Computed values

Calculations on VSi2/SiGe(001) with r²SCAN yield a γ_int of 1.67 J m⁻². Calculations on Y/InAs(110) with r²SCAN yield a γ_int of -3.99 J m⁻². Calculations on TaB2/CdS(10-10) with r²SCAN yield a γ_int of 0.304 J m⁻². With r²SCAN, we obtain for Al/BP(110) a γ_int of 1.44 J m⁻². With r²SCAN, we obtain for Y/AlP(110) a γ_int of -2.38 J m⁻². With r²SCAN, we obtain for HfSi2 on InGaAs2(001) a γ_int of 0.158 J m⁻². Calculations on HfGe2/SiGe(001) with r²SCAN yield a γ_int of 1.03 J m⁻². With r²SCAN, we obtain for CaSi on Ge(001) a γ_int of -0.0165 J m⁻². Calculations on V3Si/Si(111) with r²SCAN yield a γ_int of 0.815 J m⁻². With r²SCAN, we obtain for Y3Si5/ZnTe(110) a γ_int of -0.442 J m⁻². Calculations on Re/InAs(110) with r²SCAN yield a γ_int of 1.40 J m⁻². Calculations on ZrSi2/Ga2AsSb(110) with r²SCAN yield a γ_int of 0.692 J m⁻².